DFT results

Mn2SeTe [No. 187]
functional: SevenNet-l3i5 (machine-learned potential)
lowest zone-center optical phonon frequency (negative if imaginary): 91.97 cm⁻¹

YLuO3 [No. 155]
functional: SevenNet-0 (machine-learned potential)
lowest zone-center optical phonon frequency (negative if imaginary): 119.3 cm⁻¹

GeSi7 [No. 215], +1% [111] uniaxial strain
functional: DFT-PBE
lowest zone-center optical phonon frequency (negative if imaginary): 119.8 cm⁻¹

Pb2ZrTiO6 [No. 87]
functional: MACE-MPA-0 (machine-learned potential)
lowest zone-center optical phonon frequency (negative if imaginary): -93.83 cm⁻¹